Computed values

DFT-HSE06 gives NaAgFeBr4 (P2/m) a calculated band gap of 3.7 eV. BEEF-vdW gives LiAgAl2Te3Se (No. 8) a calculated band gap of 1.0 eV.